DFT results

harmonic transition-state theory on r²SCAN+rVV10//rev-vdW-DF2 run on reaction Mo(PhEt)* → Mo* + PhEt* on Mo(321), PhEt: ethylbenzene (remark: the same calculation in rev-vdW-DF2 missed its lab check on barriers; the barrier may be too low, as DFT didn't follow the whole path) finished: log10 of the forward rate constant in s⁻¹ (200 °C) = 3.2, log10 of the forward rate constant in s⁻¹ (300 °C) = 5.0, log10 of the forward rate constant in s⁻¹ (400 °C) = 6.3, log10 of the backward rate constant in s⁻¹ (300 °C, per site at unit coverages) = 6.4
harmonic transition-state theory on optB88-vdW//rev-vdW-DF2 run on step in which adsorbed MoCl5 and adsorbed SiH3 react to give adsorbed MoCl4 and adsorbed SiH3Cl on Si-terminated tetragonal MoSi2(112) (remark: the same calculation in rev-vdW-DF2 missed its lab check on barriers; only an estimate, as no saddle converged; further bonds break past the saddle) finished: log10 of the forward rate constant in s⁻¹ (200 °C, per site at unit coverages) = -4.6, log10 of the forward rate constant in s⁻¹ (300 °C, per site at unit coverages) = -1.6, log10 of the forward rate constant in s⁻¹ (400 °C, per site at unit coverages) = 0.5, log10 of the backward rate constant in s⁻¹ (300 °C, per site at unit coverages) = 2.3
harmonic transition-state theory on r²SCAN+rVV10//rev-vdW-DF2 run on the reaction CH3N(C)CH2* → CH3N(C)CH* + H* on Rh(111) (remark: the same calculation in rev-vdW-DF2 missed its lab check on barriers; the slab's lower magnetic state isn't used) finished: log10 of the forward rate constant in s⁻¹ (200 °C) = 6.6, log10 of the forward rate constant in s⁻¹ (300 °C) = 7.9, log10 of the forward rate constant in s⁻¹ (400 °C) = 8.8, log10 of the backward rate constant in s⁻¹ (300 °C, per site at unit coverages) = 7.5
harmonic transition-state theory on r²SCAN+rVV10//rev-vdW-DF2 run on elementary step CH3* → CH2* + H* on the Al-terminated (110) surface of γ-TiAl (remark: the same calculation in rev-vdW-DF2 missed its lab check on barriers; the slab's lower magnetic state isn't used) finished: log10 of the forward rate constant in s⁻¹ (200 °C) = 2.9, log10 of the forward rate constant in s⁻¹ (300 °C) = 4.4, log10 of the forward rate constant in s⁻¹ (400 °C) = 5.5, log10 of the backward rate constant in s⁻¹ (300 °C, per site at unit coverages) = -1.8
harmonic transition-state theory on r²SCAN+rVV10//rev-vdW-DF2 run on reaction Ru(CH2CHCHCH2)(PhEt)* → Ru(CH2CHCHCH)(PhEt)* + H* on Ru(0001) precovered with 7.5 NH per nm², 1.59 nm² cell, PhEt: ethylbenzene (remark: the same calculation in rev-vdW-DF2 missed its lab check on clean surfaces' barriers; may be too fast, as any rise to the separated fragments isn't counted) finished: log10 of the forward rate constant in s⁻¹ (200 °C) = 8.0, log10 of the forward rate constant in s⁻¹ (300 °C) = 9.0, log10 of the forward rate constant in s⁻¹ (400 °C) = 9.8, log10 of the reaction probability per collision from the gas (300 °C, if the layer doesn't block it) = 0.0
harmonic transition-state theory on RPBE//rev-vdW-DF2 run on the reaction cyclo[CCCH2CH2CHCCH2CH]* → CCH2CH2CHCCH2CHC* on Ir(211) finished: log10 of the forward rate constant in s⁻¹ (200 °C) = 4.4, log10 of the forward rate constant in s⁻¹ (300 °C) = 6.0, log10 of the forward rate constant in s⁻¹ (400 °C) = 7.1, log10 of the backward rate constant in s⁻¹ (300 °C) = 5.4
harmonic transition-state theory on r²SCAN+rVV10//rev-vdW-DF2 run on the reaction Ti(N(CH3)2)2* → Ti(N(CH3)2)* + N(CH3)2* on Si-terminated TiSi(210) (axes b < c < a) (remark: the same calculation in rev-vdW-DF2 missed its lab check on barriers; the saddle has no imaginary mode on a rigid slab) finished: log10 of the forward rate constant in s⁻¹ (200 °C) = 1.9, log10 of the forward rate constant in s⁻¹ (300 °C) = 4.0, log10 of the forward rate constant in s⁻¹ (400 °C) = 5.5, log10 of the backward rate constant in s⁻¹ (300 °C, per site at unit coverages) = 12.4
harmonic transition-state theory on r²SCAN+rVV10//rev-vdW-DF2 run on CH3CHCH* dissociation into CH3CCH* and H* on the Si-terminated C49-TiSi2(021) surface (a < c < b) (remark: the same calculation in rev-vdW-DF2 missed its lab check on barriers) finished: log10 of the forward rate constant in s⁻¹ (200 °C) = 3.3, log10 of the forward rate constant in s⁻¹ (300 °C) = 4.9, log10 of the forward rate constant in s⁻¹ (400 °C) = 6.1, log10 of the backward rate constant in s⁻¹ (300 °C, per site at unit coverages) = 6.0
harmonic transition-state theory on optB88-vdW//rev-vdW-DF2 run on CH3NHC(ads) → CH3NC(ads) + H(ads) on the Cu(111) surface (remark: the same calculation in rev-vdW-DF2 missed its lab check on barriers) finished: log10 of the forward rate constant in s⁻¹ (200 °C) = -0.6, log10 of the forward rate constant in s⁻¹ (300 °C) = 1.8, log10 of the forward rate constant in s⁻¹ (400 °C) = 3.5, log10 of the backward rate constant in s⁻¹ (300 °C, per site at unit coverages) = -0.7
harmonic transition-state theory on optB88-vdW//rev-vdW-DF2 run on WO(OH)(ads) → WO2(ads) + H(ads) on the W(110) surface (remark: the same calculation in rev-vdW-DF2 missed its lab check on barriers) finished: log10 of the forward rate constant in s⁻¹ (200 °C) = 7.1, log10 of the forward rate constant in s⁻¹ (300 °C) = 8.2, log10 of the forward rate constant in s⁻¹ (400 °C) = 8.9, log10 of the backward rate constant in s⁻¹ (300 °C, per site at unit coverages) = 1.1
harmonic transition-state theory on RPBE//rev-vdW-DF2 run on SiHF2* → SiHF* + F* on Ni/Si-terminated NiSi(111) (remark: the saddle has no imaginary mode on a rigid slab) finished: log10 of the forward rate constant in s⁻¹ (200 °C) = 4.3, log10 of the forward rate constant in s⁻¹ (300 °C) = 5.7, log10 of the forward rate constant in s⁻¹ (400 °C) = 6.7, log10 of the backward rate constant in s⁻¹ (300 °C, per site at unit coverages) = 3.1
harmonic transition-state theory on RPBE//rev-vdW-DF2 run on reaction Al(C2H5)* + H* → Al* + C2H6* on Al-terminated θ-CuAl2(001) (remark: a lower minimum lies just before the saddle) finished: log10 of the forward rate constant in s⁻¹ (200 °C, per site at unit coverages) = -1.7, log10 of the forward rate constant in s⁻¹ (300 °C, per site at unit coverages) = 0.7, log10 of the forward rate constant in s⁻¹ (400 °C, per site at unit coverages) = 2.5
harmonic transition-state theory on rev-vdW-DF2 run on elementary step O2* → 2 O* on RhAl(110) with mixed Al/Rh termination (remark: this method missed its lab check on barriers; it probably has a faster way to split) finished: log10 of the forward rate constant in s⁻¹ (200 °C) = 12.9, log10 of the forward rate constant in s⁻¹ (300 °C) = 12.9, log10 of the forward rate constant in s⁻¹ (400 °C) = 12.9, log10 of the backward rate constant in s⁻¹ (300 °C, per site at unit coverages) = -25.9, log10 of the reaction probability per collision from the gas (300 °C) = 0.0
harmonic transition-state theory on rev-vdW-DF2 run on dissociation of adsorbed cyclo[CH(SiI2)CHCHCHCH] into adsorbed Cp and SiI2 on Si-terminated RhSi(011) (MnP structure, axes b < a < c) (remark: this method missed its lab check on barriers) finished: log10 of the forward rate constant in s⁻¹ (200 °C) = 3.1, log10 of the forward rate constant in s⁻¹ (300 °C) = 4.9, log10 of the forward rate constant in s⁻¹ (400 °C) = 6.2, log10 of the backward rate constant in s⁻¹ (300 °C, per site at unit coverages) = 9.2
harmonic transition-state theory on rev-vdW-DF2 run on loss of one F atom from adsorbed SiFCH3 to the surface, forming SiCH3* and F*, on Si-terminated CoSi2(111) (remark: this method missed its lab check on barriers) finished: log10 of the forward rate constant in s⁻¹ (200 °C) = 4.3, log10 of the forward rate constant in s⁻¹ (300 °C) = 5.8, log10 of the forward rate constant in s⁻¹ (400 °C) = 6.9, log10 of the backward rate constant in s⁻¹ (300 °C, per site at unit coverages) = 6.9
harmonic transition-state theory on rev-vdW-DF2 run on dissociation of adsorbed CH3NCH into adsorbed CH3N and CH on the Al-terminated Al3Ta(110) surface (remark: this method missed its lab check on barriers) finished: log10 of the forward rate constant in s⁻¹ (200 °C) = 3.3, log10 of the forward rate constant in s⁻¹ (300 °C) = 4.9, log10 of the forward rate constant in s⁻¹ (400 °C) = 6.1, log10 of the backward rate constant in s⁻¹ (300 °C, per site at unit coverages) = -0.7
harmonic transition-state theory on rev-vdW-DF2 run on reaction AlCpCl2* → AlCl2* + (Cp)* on Al-terminated RuAl(100) (remark: this method missed its lab check on barriers; the saddle has no imaginary mode on a rigid slab; close to its periodic image, so may depend on the cell's size; the saddle is mainly another motion than the bond's breaking) finished: log10 of the forward rate constant in s⁻¹ (200 °C) = 4.8, log10 of the forward rate constant in s⁻¹ (300 °C) = 6.0, log10 of the forward rate constant in s⁻¹ (400 °C) = 6.8, log10 of the backward rate constant in s⁻¹ (300 °C, per site at unit coverages) = 8.4, log10 of the reaction probability per collision from the gas (300 °C) = 0.0
harmonic transition-state theory on rev-vdW-DF2 run on surface reaction cyclo[C(CH2CH3)(SiI2)CHCHCHCH](ads) → EtCp(ads) + SiI2(ads) on NiSi2(111) with Si termination (remark: this method missed its lab check on barriers; a reactant or product has no intact minimum) finished: log10 of the forward rate constant in s⁻¹ (200 °C) = 5.5, log10 of the forward rate constant in s⁻¹ (300 °C) = 7.1, log10 of the forward rate constant in s⁻¹ (400 °C) = 8.2
harmonic transition-state theory on optB88-vdW//rev-vdW-DF2 run on reaction Co(iPr-amd)2* + O* → Co(CH3CH(CH2)NC(CH3)NCH(CH3)CH3)(iPr-amd)* + OH* on Co(0001), iPr-amd: N,N'-diisopropylacetamidinate (remark: the same calculation in rev-vdW-DF2 missed its lab check on barriers; the barrier may be far too high, as the path may not begin at the reactant's lowest pose) finished: log10 of the forward rate constant in s⁻¹ (200 °C, per site at unit coverages) = -8.2, log10 of the forward rate constant in s⁻¹ (300 °C, per site at unit coverages) = -4.8, log10 of the forward rate constant in s⁻¹ (400 °C, per site at unit coverages) = -2.5, log10 of the backward rate constant in s⁻¹ (300 °C, per site at unit coverages) = -4.3
harmonic transition-state theory on rev-vdW-DF2 run on SiH3OC(CH3)(CHC(CH3)(O))* → SiH2OC(CH3)(CHC(CH3)(O))* + H* on the Ru/Si-terminated (110) surface of CsCl-type RuSi (remark: this method missed its lab check on barriers; a lower, chelated state may have been missed; it probably has a faster way to split) finished: log10 of the forward rate constant in s⁻¹ (200 °C) = 11.1, log10 of the forward rate constant in s⁻¹ (300 °C) = 11.6, log10 of the forward rate constant in s⁻¹ (400 °C) = 11.9
harmonic transition-state theory on optB88-vdW//rev-vdW-DF2 run on MoNF3(ad) → MoF3(ad) + N(ad) on β-Mo2N(001) (Mo/N-terminated) (remark: the same calculation in rev-vdW-DF2 missed its lab check on barriers) finished: log10 of the forward rate constant in s⁻¹ (200 °C) = -6.8, log10 of the forward rate constant in s⁻¹ (300 °C) = -3.2, log10 of the forward rate constant in s⁻¹ (400 °C) = -0.6, log10 of the backward rate constant in s⁻¹ (300 °C, per site at unit coverages) = 0.8
harmonic transition-state theory on optB88-vdW//rev-vdW-DF2 run on scission of CH2CH* into CH2C* and H* on the (011) face of PtSi terminated by Si (axes b < a < c) (remark: the same calculation in rev-vdW-DF2 missed its lab check on barriers) finished: log10 of the forward rate constant in s⁻¹ (200 °C) = -7.2, log10 of the forward rate constant in s⁻¹ (300 °C) = -3.6, log10 of the forward rate constant in s⁻¹ (400 °C) = -1.1
harmonic transition-state theory on r²SCAN+rVV10//rev-vdW-DF2 run on surface reaction Ta((CH3)3CN)(NH3)(ads) → Ta(NH3)(ads) + (CH3)3CN(ads) on N-terminated ε-TaN(10-11) (remark: the same calculation in rev-vdW-DF2 missed its lab check on barriers; the saddle has no imaginary mode on a rigid slab) finished: log10 of the forward rate constant in s⁻¹ (200 °C) = 2.6, log10 of the forward rate constant in s⁻¹ (300 °C) = 4.3, log10 of the forward rate constant in s⁻¹ (400 °C) = 5.6, log10 of the backward rate constant in s⁻¹ (300 °C, per site at unit coverages) = 4.3
harmonic transition-state theory on rev-vdW-DF2 run on reaction Si(CH3)2(N(C(CH3)(NCH3))(CH3))* → Me-amd* + Si(CH3)2* on Ni(111), Me-amd: N,N'-dimethylacetamidinate (remark: this method missed its lab check on barriers) finished: log10 of the forward rate constant in s⁻¹ (200 °C) = 10.3, log10 of the forward rate constant in s⁻¹ (300 °C) = 10.9, log10 of the forward rate constant in s⁻¹ (400 °C) = 11.2, log10 of the backward rate constant in s⁻¹ (300 °C, per site at unit coverages) = 9.1
harmonic transition-state theory on RPBE//rev-vdW-DF2 run on reaction Ti(CH3CH(CH3)O)2(NH2)* + H* → Ti(CH3CH(CH3)O)(NH2)* + CH3CH(CH3)OH* on N/Ti-terminated TiN(100) (remark: the saddle is only one stage's, and another may be higher; DFT didn't follow the whole path) finished: log10 of the forward rate constant in s⁻¹ (200 °C, per site at unit coverages) = -2.5, log10 of the forward rate constant in s⁻¹ (300 °C, per site at unit coverages) = 0.2, log10 of the forward rate constant in s⁻¹ (400 °C, per site at unit coverages) = 2.2, log10 of the backward rate constant in s⁻¹ (300 °C, per site at unit coverages) = 9.2
harmonic transition-state theory on RPBE//rev-vdW-DF2 run on SiCl* + H* → HCl* + Si* on the Ni-terminated δ-Ni2Si(100) surface (b < a < c) finished: log10 of the forward rate constant in s⁻¹ (200 °C, per site at unit coverages) = -3.7, log10 of the forward rate constant in s⁻¹ (300 °C, per site at unit coverages) = -0.8, log10 of the forward rate constant in s⁻¹ (400 °C, per site at unit coverages) = 1.3
harmonic transition-state theory on r²SCAN+rVV10//rev-vdW-DF2 run on the reaction CH3CH(C)CH3* → CH3C(C)CH3* + H* on Al/Co-terminated CoAl(110) (remark: the same calculation in rev-vdW-DF2 missed its lab check on barriers; the slab's lower magnetic state isn't used) finished: log10 of the forward rate constant in s⁻¹ (200 °C) = 8.5, log10 of the forward rate constant in s⁻¹ (300 °C) = 9.3, log10 of the forward rate constant in s⁻¹ (400 °C) = 9.9, log10 of the backward rate constant in s⁻¹ (300 °C, per site at unit coverages) = 4.8
harmonic transition-state theory on r²SCAN+rVV10//rev-vdW-DF2 run on CH3NC* → CH2NC* + H* on Al/Ir-terminated IrAl(110) (remark: the same calculation in rev-vdW-DF2 missed its lab check on barriers) finished: log10 of the forward rate constant in s⁻¹ (200 °C) = 0.0, log10 of the forward rate constant in s⁻¹ (300 °C) = 2.0, log10 of the forward rate constant in s⁻¹ (400 °C) = 3.4, log10 of the backward rate constant in s⁻¹ (300 °C, per site at unit coverages) = 4.5
harmonic transition-state theory on optB88-vdW//rev-vdW-DF2 run on reaction cyclo[CH2CH2CH2CH2CH]* → cyclo[CH2CH2CH2CHCH]* + H* on Si-terminated HfSi(210) (axes b < c < a) (remark: the same calculation in rev-vdW-DF2 missed its lab check on barriers) finished: log10 of the forward rate constant in s⁻¹ (200 °C) = 10.8, log10 of the forward rate constant in s⁻¹ (300 °C) = 11.2, log10 of the forward rate constant in s⁻¹ (400 °C) = 11.5, log10 of the backward rate constant in s⁻¹ (300 °C, per site at unit coverages) = 9.1